Computed values

Q: What does r2SCAN give for the (010) surface of CsScS2 [C2/c]?
A: The valence band maximum below the vacuum level is 5.1 eV.

Task: estimate the r2SCAN result for orthorhombic-II ZrO2 (001).
Answer: valence band maximum below the vacuum level 7.3 eV

Task: estimate the r2SCAN result for K2SnTe5 (100) [#140].
Answer: valence band maximum below the vacuum level 5.1 eV

Q: What does r2SCAN give for RbCuMnSe2 (001) [#119]?
A: The valence band maximum below the vacuum level is 1.7 eV.

Task: estimate the r2SCAN result for Al2(CN2)3 (01-12) [#167].
Answer: valence band maximum below the vacuum level 6.8 eV

Task: estimate the r2SCAN result for RbFeMoO5 (001) [#4].
Answer: valence band maximum below the vacuum level 5.9 eV

Q: What does r2SCAN give for TiTaN3 (111) [#73]?
A: The valence band maximum below the vacuum level is 5.9 eV.

Task: estimate the r2SCAN result for layered perovskite Cs3Sb2Br9 (0001).
Answer: valence band maximum below the vacuum level 5.7 eV